Calculated properties

r2SCAN ΔSCF gives a Ga atom (neighbours O at 1.83, 1.86, 1.86 and 1.88 Å; nearest metal Zn at 3.03 Å) in amorphous InGaZnO4 quenched at 270 K/ps (defect-free, quenched sample 2) (remark: not checked against measurements; a learned potential made the glass) a core-level Ga 2p binding-energy shift (relative to its element's mean in the defect-free film) of 0.20 eV.
r2SCAN+rVV10 predicts that the reaction O-SiHCl2* + H2O + H2O → O-SiHCl(OH)* + HCl + H2O (co-reactant's ligand exchange; following O-H* + SiHCl3 → O-SiHCl2* + HCl; the grafted Si is bonded to one O of the surface) on α-cristobalite SiO2(101) with single silanols (one OH per surface Si) at 4.9 per nm² (1.63 nm² cell) has a zero-point correction to the activation barrier (from the adsorbed state) of -0.06 eV, a zero-point correction to the transition-state energy (relative to the separated reactants) of 0.18 eV, a zero-point correction to the co-adsorption energy of both molecules before reaction of 0.23 eV and a zero-point correction to the reaction energy (from the separated reactants to the separated products) of -0.02 eV.